Formula & Space group & Case & Functional & Remark & Result \\
\hline
Sn$_{8}$Ge$_{3}$C$_{5}$ & Pm & - & SG4 & doubtful: it includes the strain energy of another functional's geometry & formation energy 0.60 eV per atom \\
In$_{4}$PtIrBa$_{2}$ & Amm2 & +2% axial strain along [010] at fixed cross-section & r2SCAN meta-GGA & - & energy relative to the unstrained cell 3.366 meV/atom; uniaxial stress, positive in tension 2.100 GPa \\
Pd2Pt2Cu & Cmcm & - & EAM (force field) & - & shear modulus (Hill average) 62.30 GPa; Young's modulus (Hill average) 171.1 GPa; Poisson's ratio (Hill average) 0.373; longitudinal speed of sound in a polycrystal 4.421 km/s; transverse speed of sound in a polycrystal 1.988 km/s; elastic Debye temperature 276.7 K \\
eriochalcite (H$_{4}$CuO$_{2}$Cl$_{2}$) & - & at 5 GPa & r2SCAN+D3(BJ) & - & longest distance from Cl to its first shell of neighbours 2.289 Å; change in volume -12.72 % \\